At the r²SCAN+rVV10 with HSE06 band edges level, Se vacancy in Bi2Se2S (R3m) (site 3a at 0 0 0.39, in the growth that favours it most) (remark: further charges may be stable) shows a defect formation energy with EF halfway between the VBM and CBM of 0.56 eV. According to r²SCAN+rVV10 with HSE06 band edges, the Br_Se defect in Rb2Se2 (P-62m) (Wyck. 4h, x/a = 1/3, y/b = 2/3, z/c = 0.2) (remark: further charges may be stable) has a charge-state transition level (-/0) referenced to the VBM of 1.07 eV and a charge-state transition level (-/0) under the CBM of 0.81 eV. At the hybrid DFT (HSE06) level, olivine Mn2GeS4(010) surface (S termination above Mn, from the bulk band edges) shows an EA of 4.08 eV. At the r²SCAN with HSE06 band edges level, the V_Sn defect in shandite Co3InSnS2 (optimal growth conditions for forming the defect) shows a defect formation energy with EF halfway between the VBM and CBM of 2.65 eV.